Computed values

Crystal; Space group; Functional; Result
tetragonal ZrHgCd2 intermetallic; P4/mmm; linear response in r2SCAN; λ 0.45
sulvanite Cu3VS4; -; r2SCAN+rVV10; total magnetic moment per atom 0.00 μB per atom
trigonal niobium vanadium oxide Nb2V4O9; P-3c1; r2SCAN+U with independent particles and r2SCAN+U's gap, at long wavelengths; "static birefringence Δn (IPA) 0.369; index of refraction n(λ → ∞) at the independent-particle level 3.43"
monoclinic barium actinium carbide BaAcC4; C2/m; r2SCAN; volume per atom 20.7 Å3/atom